L12 Pd3Cu by EAM (force field) => polycrystalline longitudinal sound velocity 4.662 km/s, transverse elastic wave velocity in the polycrystal 2.120 km/s, Debye temperature from elastic wave velocities 294.5 K
SnPb3Te4 (Pm-3m) by optB88-vdW => polycrystalline longitudinal sound velocity 3.083 km/s, transverse elastic wave velocity in the polycrystal 1.800 km/s, Debye temperature from elastic wave velocities 180.2 K